Computed values

Compound & Space group & System & Functional & Energy relative to the unstrained cell [meV/atom] & Uniaxial stress, positive in tension [GPa] \\
\hline
AlN$_{3}$Sc$_{2}$ & Immm & -1.5% uniaxial strain along [001], other dimensions held & PBEsol & 3.673 & -7.403 \\